Simulation summary

At the r2SCAN level, YPtGe (Pnma) shows an average Bader charge of Y of 1.78 e, an average Bader charge of Pt of -1.54 e and an average Bader charge of Ge of -0.23 e.